crystal  space group  system  method  result
CrHgO₂  R3̄m, #166  90-degree spiral spin configuration  LDA  N(E) within ~0.4 eV of EF 0.714 states/eV per atom; maximum site-projected spin moment 2.071 μB; energy relative to the ferromagnetically initialized state 77.25 meV per Cr atom
HfZr₂SiO₈  Pmmn, #59  -  r2SCAN  mean atomic volume 11.4 Å³ per atom